{"compound": "hexagonal La2O3", "space_group": "P-3m1", "system": "Ge on La's site next to Ge on La's site, charge -1, spin 1/2, about C1 symmetry, nucleus: O with 1 Ge at 1.82 Å and 3 La at 2.51 to 2.74 Å, 1.82 Å from the atom with the most spin", "method": "r²SCAN on HSE06 geometries", "remark": "this charge is never the stable one", "¹⁷O C_Q [MHz]": -5.14, "atomic spin population (Voronoi partitioning) [electrons]": 0.108}
{"compound": "rutile tin dioxide", "system": "Sn-site Pt, charge +1, spin 1/2, about D2h symmetry, nucleus: O with 1 Pt at 2.00 Å and 2 Sn at 2.08 to 2.11 Å, 2.0 Å from the atom with the most spin, mean of 4 alike", "method": "r²SCAN on HSE06 geometries", "¹⁷O C_Q [MHz]": 7.89, "atomic spin population (Voronoi partitioning) [electrons]": 0.041}
{"compound": "B1 magnesium oxide", "system": "Mg-site Nb, charge +1, spin 1, about D4h symmetry, nucleus: O with 1 Nb at 2.11 Å and 5 Mg at 2.12 to 2.15 Å, 2.11 Å from the atom with the most spin, mean of 4 alike", "method": "r²SCAN on HSE06 geometries", "¹⁷O C_Q [MHz]": 1.13, "atomic spin population (Voronoi partitioning) [electrons]": 0.059}
{"compound": "monoclinic ZrO2", "space_group": "P21/c", "system": "Ta on Zr's site next to a vacancy of O, charge 0, spin 1/2, on the O site with 4 Zr at a mean 2.21 Å, about C1 symmetry, nucleus: O with 1 Ta at 2.04 Å and 2 Zr at 2.07 to 2.15 Å, 2.04 Å from the atom with the most spin", "method": "r²SCAN on HSE06 geometries", "¹⁷O C_Q [MHz]": -1.51, "atomic spin population (Voronoi partitioning) [electrons]": 0.051}
{"compound": "zircon-type hafnium silicate", "system": "Hf-site Y neighboring O-site N, charge 0, spin 1, about Cs symmetry, nucleus: O with 1 Si at 1.60 Å and 2 Hf at 2.12 to 2.27 Å, 2.7 Å from the atom with the most spin, mean of 2 alike", "method": "r²SCAN on HSE06 geometries", "remark": "the sign means little, as η is near 1", "¹⁷O C_Q [MHz]": -2.26}
{"compound": "HfZrO4", "space_group": "Pc", "system": "Ga on Hf's site next to Ta on Hf's site, polar orthorhombic phase, Hf and Zr in alternate (001) planes, charge -1, spin 1/2, about C1 symmetry, nucleus: O with 1 Ga at 2.06 Å, 2 Zr at 2.16 to 2.29 Å and 1 Ta at 2.25 Å, 2.25 Å from the atom with the most spin", "method": "r²SCAN on HSE06 geometries", "¹⁷O C_Q [MHz]": -2.10, "atomic spin population (Voronoi partitioning) [electrons]": 0.036}
{"compound": "alpha-quartz SiO2", "space_group": "P3221", "system": "Hf on Si's site next to Sn on Si's site, charge -1, spin 1/2, about C1 symmetry, nucleus: O with 2 Si at 1.61 to 1.62 Å, 3.14 Å from the atom with the most spin", "method": "r²SCAN on HSE06 geometries", "remark": "a lower, rearranged state exists", "¹⁷O C_Q [MHz]": -5.47, "atomic spin population (Voronoi partitioning) [electrons]": 0.064}
{"compound": "monoclinic hafnium oxide", "system": "H interstitial neighboring Hf-site Ba, charge 0, spin 1/2, about C1 symmetry, nucleus: O with 1 O at 2.04 Å and 4 Hf at 2.12 to 2.77 Å, with the most spin", "method": "r²SCAN on HSE06 geometries", "remark": "this charge is never the stable one", "¹⁷O C_Q [MHz]": -7.07, "atomic spin population (Voronoi partitioning) [electrons]": 0.509}
{"compound": "alpha-alumina", "space_group": "R-3c", "system": "Al vacancy neighboring Al-site C, charge +1, spin 3/2, about C1 symmetry, nucleus: O with 4 Al at 1.87 to 2.01 Å, 10.32 Å from the atom with the most spin", "method": "r²SCAN on HSE06 geometries", "remark": "a state with opposed spins is lower; the ground state is unsure", "¹⁷O C_Q [MHz]": 3.09, "atomic spin population (Voronoi partitioning) [electrons]": 0.137}
{"compound": "cubic diamond (carbon)", "system": "substitutional O impurity neighboring a substitutional Mg impurity, charge 0, spin 1, about Cs symmetry, nucleus: O with 2 C at 1.42 Å and 1 Mg at 1.73 Å, part of the defect, 2.08 Å from the atom with the most spin", "method": "r²SCAN on HSE06 geometries", "remark": "the ground state is unsure", "¹⁷O C_Q [MHz]": -12.4, "atomic spin population (Voronoi partitioning) [electrons]": 0.097}
{"compound": "cubic Y2O3", "space_group": "Ia-3", "system": "Sb on Y's site, charge -3, spin 1/2, on the Y site with 6 O at a mean 2.28 Å, about C2 symmetry, nucleus: O with 3 Y at 2.12 to 2.19 Å, 3.32 Å from the atom with the most spin, mean of 2 alike", "method": "r²SCAN on HSE06 geometries", "remark": "this charge is never the stable one; the sign means little, as η is near 1", "¹⁷O C_Q [MHz]": 1.14}
{"compound": "zircon (ZrSiO4)", "system": "O-site N neighboring Zr-site La, charge 0, spin 1, about Cs symmetry, nucleus: O with 1 Si at 1.58 Å, 1 Zr at 2.15 Å and 1 La at 2.47 Å, 2.67 Å from the atom with the most spin", "method": "r²SCAN on HSE06 geometries", "remark": "the ground state is unsure", "¹⁷O C_Q [MHz]": -3.13, "atomic spin population (Voronoi partitioning) [electrons]": 0.036}
{"compound": "zinc-blende InP", "space_group": "F-43m", "system": "O on P's site next to interstitial H, charge +1, spin 1/2, about C3v symmetry, nucleus: O with 1 H at 0.99 Å and 3 In at 2.39 to 2.41 Å, part of the defect, 0.99 Å from the atom with the most spin", "method": "r²SCAN on HSE06 geometries", "remark": "this charge is never the stable one", "¹⁷O C_Q [MHz]": -4.09, "atomic spin population (Voronoi partitioning) [electrons]": 0.069}
{"compound": "monoclinic gallium oxide", "system": "Ga-site As, charge +1, spin 1/2, on the Ga site with 4 O at a mean 1.84 Å, about Cs symmetry, nucleus: O with 1 As at 1.80 Å and 2 Ga at 1.96 Å, 1.8 Å from the atom with the most spin", "method": "PBEsol on HSE06 geometries", "remark": "this charge is never the stable one; the sign means little, as η is near 1", "¹⁷O C_Q [MHz]": 5.92}
{"compound": "rutile titanium dioxide", "space_group": "P4_2/mnm", "system": "Ti-site Y, charge 0, spin 1/2, about C1 symmetry, nucleus: O with 3 Ti at 1.94 to 2.00 Å, 2.76 Å from the atom with the most spin", "method": "DD-PBE0 on HSE06 geometries", "remark": "the sign means little, as η is near 1", "¹⁷O C_Q [MHz]": 1.47}
{"compound": "wurtzite ZnO", "space_group": "P63mc", "system": "Ag on Zn's site next to interstitial Li, charge +1, spin 1/2, about Cs symmetry, nucleus: O with 4 Zn at 1.94 to 1.98 Å, 4.55 Å from the atom with the most spin", "method": "r²SCAN on HSE06 geometries", "¹⁷O C_Q [MHz]": 0.24, "atomic spin population (Voronoi partitioning) [electrons]": 0.016}
{"compound": "bixbyite In2O3", "space_group": "Ia-3", "system": "Ga on In's site next to Zn on In's site, charge 0, spin 1/2, on the In site with 6 O at a mean 2.18 Å and the In site with 6 O at a mean 2.19 Å, about C1 symmetry, nucleus: O with 1 Ga at 1.97 Å and 2 In at 2.20 to 2.23 Å, 2.74 Å from the atom with the most spin", "method": "r²SCAN on HSE06 geometries", "remark": "a lower, rearranged state exists", "¹⁷O C_Q [MHz]": -2.43, "atomic spin population (Voronoi partitioning) [electrons]": 0.068}